With r2SCAN meta-GGA, we obtain for NaPt2Si2 (I4/mmm, tetragonal) a total magnetic moment per atom of 0.00 μB/atom.
Calculations on Sr4O3 (R-3m, rhombohedral) with r2SCAN+rVV10 yield a total magnetic moment per atom of 0.00 μB/atom.